Calculated properties

Within HSE06 ΔSCF on r2SCAN+rVV10 geometries, a Si atom (bonded to 3 H and N, and to O of the surface) of intact adsorbed SiH3(NMe2) on clean a-InGaZnO4 slab (surface coverage 0.86 nm⁻²) (remark: its lab check passed, but had no case like this; one small patch, and a learned potential made the glass; at best metastable, as a reacted form is lower) is found to have a Si 2p3/2 core-level binding energy (CLBE, from the surface's pre-adsorption vacuum level, aligned to one measured peak) of 106.84 eV.
A Si atom (in SiH2; bonded to 2 H, and to 2 O of the surface) of reacted SiH2I2 (split into SiH2 (on O) and 2 × I (on Mo)) on O(2×1)/Mo(110) with threefold-hollow adsorption at θ_O = 0.5 (surface coverage 0.89 nm⁻²) was studied in PBEsol ΔSCF on r2SCAN+rVV10 geometries (remark: its lab check passed, but had no case like this; other products may be lower), where its Si 2p3/2 core-electron binding energy (CEBE) from E_F on a scale anchored to one measured line equals 101.73 eV.
A Si atom (bonded to 2 H, and to O and Ir of the surface) of intact adsorbed SiH2 on Ir(111), with a quarter layer of O in fcc hollows (2×2) (coverage 0.98 per nm²) was studied in r2SCAN ΔSCF on r2SCAN+rVV10 geometries (remark: its lab check passed, but had no case like this; at best metastable, as a reacted form is lower; a bond of the surface opens), where its Si 2p3/2 core-electron binding energy (CEBE) from E_F on a scale anchored to one measured line equals 99.44 eV.
Within PBEsol ΔSCF on r2SCAN+rVV10 geometries, a Si atom (in C3H9Si; bonded to 3 C, and to N of the surface) of the adsorbed product of the step N-H* + SiMe3(NMe2) → N-SiMe3* + HNMe2 on a-Si3N4 with 4.3 NH2/nm² and 4.3 NH/nm² (surface coverage 0.86 nm⁻²) (remark: its lab check passed, but had no case like this; one small patch, and a learned potential made the glass; the surface is metastable, as it has a lower form; the product may have lower forms) is found to have a Si 2p3/2 core-level binding energy (CLBE, from the surface's pre-adsorption vacuum level, aligned to one measured peak) of 104.46 eV and a ΔE_B(Si 2p3/2) relative to the substrate line of -0.65 eV.
Within r2SCAN ΔSCF on r2SCAN+rVV10 geometries, a surface Si atom (bonded to 3 Si, and to Cl of the adsorbate; 0.4 Å below the adsorbate-free surface's top heavy atom; one of 2 alike) beside intact adsorbed TaCl5 on clean (100) surface of silicon with p(2×2) ordering of buckled dimers (surface coverage 0.85 nm⁻²) (remark: its lab check passed, but had no case like this; partly dissociated, with a bond stretched by over 18%; at best metastable, as a reacted form is lower) is found to have a Si 2p3/2 core-level binding energy (CLBE, from the surface's pre-adsorption vacuum level, aligned to one measured peak) of 105.04 eV, a ΔE_B(Si 2p3/2) relative to the substrate line of 0.80 eV, an initial-state contribution to the substrate-referenced silicon 2p3/2 binding-energy shift of 0.78 eV and a screening component of the substrate-referenced silicon 2p3/2 binding-energy shift of 0.02 eV.
A Si atom (in SiH2; bonded to 2 H, and to Si and Ge of the surface) of reacted SiH2 (inserted into a surface Ge-Si bond) on H-terminated Si0.5Ge0.5(100)-(2×1) (one H per dimer atom) (surface coverage 0.82 nm⁻²) was studied in r2SCAN ΔSCF on r2SCAN+rVV10 geometries (remark: its lab check passed, but had no case like this; one random arrangement of the alloy; other products may be lower), where its Si 2p3/2 core-level binding energy (CLBE, from the surface's pre-adsorption vacuum level, aligned to one measured peak) equals 104.46 eV, its ΔE_B(Si 2p3/2) relative to the substrate line equals 0.50 eV, its initial-state contribution to the substrate-referenced silicon 2p3/2 binding-energy shift equals -0.22 eV and its screening component of the substrate-referenced silicon 2p3/2 binding-energy shift equals 0.72 eV.
Within r2SCAN ΔSCF on r2SCAN+rVV10 geometries, a Si atom (bonded to O and 3 C) of intact adsorbed SiMe3(OEt) on amorphous Al2O3 surface at a coverage of 7.2 OH per nm² (surface coverage 0.90 nm⁻²) (remark: its lab check passed, but had no case like this; one small patch, and a learned potential made the glass; the surface is metastable, as it has a lower form) is found to have a Si 2p3/2 core-level binding energy (CLBE, from the surface's pre-adsorption vacuum level, aligned to one measured peak) of 106.75 eV.
A surface Si atom (bonded to 4 Ni and Si, and to C of the adsorbate; level with the adsorbate-free surface's top heavy atom) beside intact adsorbed HCOOH on bare (010) surface of NiSi (space group Pnma, b < a and b < c) (surface coverage 0.89 nm⁻²) was studied in PBEsol ΔSCF on r2SCAN+rVV10 geometries (remark: its lab check passed, but had no case like this; the thin slab distorts; the surface is metastable, as it has a lower form), where its Si 2p3/2 core-electron binding energy (CEBE) from E_F on a scale anchored to one measured line equals 99.41 eV and its ΔE_B(Si 2p3/2) relative to the substrate line equals -0.35 eV.